DFT results

With HSE06, we obtain for CuPt2Ta [Pmmm] a lowest optical phonon at the zone centre (negative if imaginary) of 104.3 cm⁻¹.
With HSE06, we obtain for Al2In3Sb3As2 [R3m] a volume of 30.0 Å³ per atom.
With PBEsol, we obtain for Ta2BaO6 [P4/mmm] a shear modulus (Hill average) of 97.27 GPa, a Young's modulus (Hill average) of 252.8 GPa, an elastic constant C11 of 442.2 GPa, an elastic constant C12 of 73.78 GPa and an elastic constant C13 of 116.6 GPa.
Calculations on AgNaS [P4/nmm] with revTPSS yield a mean electron mass of 0.12 electron masses.
With r²SCAN, we obtain for GaYSc6O12 [R-3] a density of 4.285 g/cm³, a mean distance to the nearest neighbour of 2.027 Å, a lattice constant a of 9.044 Å, a lattice constant c of 10.18 Å, a mean distance from Y to its 6 nearest neighbours of 2.214 Å and a mean distance from Ga to its 6 nearest neighbours of 1.989 Å.
With PBEsol+DMFT, we obtain for TiMnF6 [Fm-3m] (-1% uniaxial strain parallel to [111]) a largest lasting moment of a d shell in the paramagnet of 4.905 μB and a largest instantaneous moment of a d shell of 4.914 μB.
Calculations on TiTaW2 [F-43m] with EAM (force field) yield a lowest optical phonon at the zone centre (negative if imaginary) of 153.3 cm⁻¹.
Calculations on SnGaSb [P-3m1] (-3% uniaxial strain parallel to [1-100]) with LDA yield a calculated band gap of 0.00 eV.
With rVV10, we obtain for Sb3AsO4F4 [P1] an energy of formation of -1.83 eV per atom.
Calculations on Zr6CB5 [P4/mmm] with r²SCAN yield a volume of 14.5 Å³ per atom.
With PBEsol, we obtain for InNi2 [Fd-3m] (lattice fixed to that of Cu2In) a lowest optical phonon at the zone centre (negative if imaginary) of 71.87 cm⁻¹.
Calculations on luzonite-type Ga3InAs4 with GW (G0W0@HSE06) yield a calculated band gap of 1.17 eV. When In0.25Ga0.75As (alloy, F-43m) is measured, the band gap is 1.18 eV (film, strained on GaAs, optical measurement).